4H-SiC, Si-site W (WSi), 4H polytype, charge -1, spin 3/2, on the hexagonal site of Si, about C3v symmetry / PBEsol on HSE06 geometries (remark: a mean over unlike nuclei or directions) / integrated spin density summed over all C sites: 0.70 electrons / integrated spin density summed over all Si sites: 0.89 electrons / integrated spin density summed over all W sites: 1.41 electrons